## SiOCH, modeled as methylated amorphous SiO2 with 2.8 Si-CH3 and 1.4 OH per nm², reaction O-H* + Ru(dmpd)2 → O-Ru(dmpd)* + Hdmpd (Ru(dmpd)2 = bis(2,4-dimethylpentadienyl)ruthenium), lateral cell area 1.45 nm², under 10 Pa of gas
transition-state theory on HSE06-D3(BJ)//r2SCAN+rVV10 results
remark: not checked against measurements; one patch of a glass that a learned potential made; the slab may have a lower form
E_A (Arrhenius) for volatile product desorption at 250 °C: 1.27 eV
decadic logarithm of the rate constant for release of the gaseous product from the surface in s⁻¹ at 250 °C: 7.7